DFT results

- MgGa6Al (space group P4/mmm): r²SCAN ΔHf 0.02 eV per atom
- Y3SbSe2 (space group Immm): r2SCAN+rVV10 ΔHf -1.83 eV per atom
- KZnGaF6 (space group Imma): r²SCAN ΔHf -2.86 eV per atom
- TiSn(PO4)2 (space group P21/m): r²SCAN ΔHf -2.43 eV per atom
- Cs3ScV2O8 (space group P-3m1): r²SCAN ΔHf -2.76 eV per atom
- CeUVO6 (space group P-31c): r2SCAN+U ΔHf -3.22 eV per atom
- Sr3FeSbO7 (space group I4mm): r2SCAN+U ΔHf -2.54 eV per atom
- RbClF4 (space group I4/mcm): r²SCAN ΔHf -1.54 eV per atom
- MoGaGe (space group Fdd2): r²SCAN ΔHf -0.13 eV per atom
- La6AgAu5 (space group Immm): r²SCAN ΔHf -0.74 eV per atom
- TiTaRhPt (space group I-4m2): r²SCAN ΔHf -0.67 eV per atom
- VRu2Rh8 (space group C2/m): r²SCAN ΔHf -0.12 eV per atom